First-principles data

compound & symmetry & method & remark & net magnetic moment [μB per atom] \\
\hline
GaSn$_{9}$ & I$\bar{4}$ & r2SCAN & - & 0.00 \\
Sr2LuS3 & P-3m1 & r2SCAN & - & 0.00 \\
TlTe$_{2}$O$_{6}$ & C2/m & r2SCAN & - & 0.00 \\
PbPt$_{2}$O$_{6}$ & Pbcn & r2SCAN & - & 0.00 \\
ZnGa$_{2}$GeN$_{4}$ & I$\bar{4}$2m & HSE06 & - & 0.00 \\
LiCu$_{4}$B$_{10}$C$_{10}$N$_{10}$I$_{5}$ & P1 & r2SCAN+rVV10 & - & 0.00 \\
LiIn$_{4}$P$_{3}$TeS & Imm2 & r2SCAN+rVV10 & - & 0.00 \\
Ba$_{3}$Sc$_{2}$IrO$_{9}$ & P$\bar{3}$m1 & HSE06 & - & 0.00 \\
GaAl$_{2}$Si$_{4}$As$_{3}$ & R3m & r2SCANh & - & 0.00 \\
YbRh$_{3}$Ga$_{2}$ & P6/mmm & r2SCAN & the magnetic order is undecided & 0.05 \\
Cs$_{4}$CaMg$_{2}$Br$_{4}$Cl$_{6}$ & Cmce & r2SCAN & - & 0.00 \\
FeNiAs$_{6}$ & C2/m & r2SCAN & - & 0.00 \\
Li$_{8}$TcO$_{6}$ & R$\bar{3}$ & r2SCANh & - & 0.00 \\
AuSbTe$_{3}$ & R3m & r2SCAN+D4 & - & 0.00 \\
MgReC2 & P63/mmc & r2SCAN & - & 0.00 \\
BaAgCuGeTe4 & P31 & r2SCAN & - & 0.00 \\